Fe2CoRh in Pmma, orthorhombic, (112) surface plane / DFT-r2SCAN / surface energy 2.3 J/m2